Simulation summary

LDA gives TiTaC₂ (P-3m1) a computed band gap E_g of 0.00 eV.